{"compound": "tetragonal Hg2CuBSe4", "space_group": "I-42m, #121", "method": "r2SCAN", "theoretical density [g/cm^3]": 7.25, "energy relative to the most stable decomposition products [meV/atom]": 77, "E_coh [eV atom⁻¹]": 2.80}
{"compound": "Zr3Al", "space_group": "Pm-3m", "method": "r²SCAN with the coupling to phonons", "electronic specific heat coefficient γ calculated with r2SCAN [mJ/(mol K²)]": 9.07}
{"compound": "HgBeTe2", "space_group": "I-42d", "system": "(114) surface", "method": "r²SCAN+rVV10", "surface energy per unit area [J m⁻²]": 0.53}
{"compound": "tetragonal Cu3Ni4Si", "space_group": "I4/mmm, #139", "method": "r2SCAN", "net magnetic moment μ [μ_B/atom]": 0.00}
{"compound": "Er2O2(CN2)", "space_group": "P-3m1", "method": "optB86b-vdW", "V/N [Å³/atom]": 13.5}
{"compound": "rhombohedral WLu6O12", "space_group": "R-3, #148", "system": "temperature: 900, bands: hse06, carriers: electrons, doping: 19", "method": "strained cells' levels (r²SCAN, without spin-orbit coupling)", "electron deformation potential [eV]": 1.1}
{"compound": "TaBO4", "space_group": "I41/amd", "method": "HSE06", "calculated energy gap [eV]": 5.25}
{"compound": "tetragonal InZn2AgS4", "space_group": "I-42m, #121", "method": "an optimally tuned hybrid (PBE-based)", "optimally tuned α_SR [%]": 28.1, "Wannier spread Ω of the orbital used for tuning [Å²]": 2.62}
{"compound": "Ti4CoAg", "space_group": "P4/mmm", "method": "r2SCAN", "remark": "the magnetic order is undecided", "largest local moment [Bohr magnetons]": 1.20, "magnetization [T]": 0.06, "abs((N_↑ − N_↓)/(N_↑ + N_↓)) at E_F [%]": 6, "energy advantage of parallel spin alignment over the best alternative arrangement [meV per magnetic atom]": 1}
{"compound": "anatase (TiO2)", "method": "Boltzmann equation in r²SCAN", "proportion of the phonon thermal conductivity due to interband tunnelling at 300 K in r2SCAN [%]": 6.38, "κ_L,max/κ_L,min at 300 K (r2SCAN, BTE)": 2.06, "minimum principal component of κ_ph(300 K) from the BTE at the r²SCAN level [W/(m·K)]": 5.79, "mean fractional phonon linewidth ⟨Γ/ω⟩ at T = 300 K from r²SCAN [%]": 3.9, "average lattice thermal conductivity at 300 K from the Boltzmann transport equation with r2SCAN [W/(m·K)]": 9.88, "experiment": "TiO2 (anatase, I41/amd): thermal conductivity = 5.7 W/(m K) (300 nm polycrystalline sputtered film, through-thickness, electrical conductivity below 3 S/m, pulsed light heating thermoreflectance)"}
{"compound": "monoclinic InSe2", "space_group": "C2/m, #12", "method": "HSE06+D3", "formation enthalpy [eV atom⁻¹]": -0.48}
{"compound": "orthorhombic Nb2SrKO6F", "space_group": "Ima2, #46", "system": "temperature: 300", "method": "HSE06", "BTE-calculated κ_latt in the direction of easiest heat flow at 300 K (DFT-HSE06) [W/(m·K)]": 2.53, "orientation-averaged phonon thermal conductivity at 300 K excluding phonon-isotope scattering (BTE with the HSE06 hybrid functional) [W/(m·K)]": 2.05, "4-phonon scattering normalised by total scattering for heat-transporting modes at 300 K (phonon Boltzmann equation, HSE06 hybrid DFT) [%]": 13.8, "phonon mean free path at 50% cumulative lattice thermal conductivity at 300 K (BTE, HSE06) [nm]": 3.4, "300 K lattice thermal conductivity (LTC) along a from the Peierls–Boltzmann equation using HSE06 [W/(m·K)]": 2.53, "κ_L along b at 300 K (BTE, HSE06) [W/(m·K)]": 1.91}
{"compound": "zinc-blende InSb", "space_group": "F-43m", "system": "temperature: 300", "method": "r²SCAN+rVV10", "phonon thermal conductivity κ_ph in the direction where it is highest, from the Boltzmann equation with r2SCAN at 300 K [W/(m·K)]": 15.75, "Tr(κ_L)/3 of the isotopically pure material at 300 K (BTE, r2SCAN functional) [W/(m·K)]": 15.87, "relative weight of four-phonon processes in the scattering of heat-conducting phonons at 300 K (r2SCAN Boltzmann transport) [%]": 24.0, "mean free path above which phonons carry half of the heat at 300 K (Boltzmann transport, r²SCAN) [nm]": 343.0, "κ_ph,a (300 K, r2SCAN BTE) [W/(m·K)]": 15.75, "lattice thermal conductivity along the b axis at 300 K (BTE, r2SCAN) [W/(m·K)]": 15.75, "experiment": "thermal conductivity = 0.17 W/(cm K) (cubic, 300 K)"}
{"compound": "m-GaTe", "method": "a photodiode's simulation (drift-diffusion, with HSE06's gap and AMSET on r²SCAN's bands)", "photodiode f_3dB [GHz]": 27.87, "bandwidth-efficiency product [GHz]": 26.92, "saturation photocurrent density [A/cm²]": 4680.7}
{"compound": "monoclinic Sc6SbSe5", "space_group": "C2/m, #12", "method": "r2SCAN", "formation enthalpy [eV atom⁻¹]": -1.68}
{"compound": "monoclinic Ni3Mg2O8", "space_group": "C2/m, #12", "method": "r²SCAN+U", "rigidity modulus [GPa]": 63, "modulus of elasticity [GPa]": 168}